DFT results

Q: What does DFT (r2SCAN) give for Sc2PtAg (space group P4/mmm)?
A: The formation energy is -0.8 eV per atom.

Q: What does DFT-LDA give for BaCu2Al3 (space group P6/mmm)?
A: The formation energy is -0.3 eV per atom.

Task: estimate the hybrid DFT (HSE06) result for Ta2WMoP4 (space group Amm2) (remark: doubtful: it includes the strain energy of another functional's geometry).
Answer: formation energy -0.8 eV per atom

Q: What does AM05 give for Ba4Zn2BiAsSb2 (space group Pm) (remark: doubtful: it includes the strain energy of another functional's geometry)?
A: The formation energy is -0.8 eV per atom.

Q: What does DFT (r2SCAN) give for ordered Ga0.5Al0.5Sb (space group Pmm2)?
A: The formation energy is -0.2 eV per atom.

Q: What does DFT (r2SCAN) give for W2TaSi6 (space group Fmmm)?
A: The formation energy is -0.3 eV per atom.

Q: What does SevenNet-l3i5 (machine-learned potential) give for HfInS2 (space group R-3m)?
A: The formation energy is -1.2 eV per atom.

Q: What does DFT (PBEsol) give for HfHgSe2 (space group R-3m)?
A: The formation energy is -0.9 eV per atom.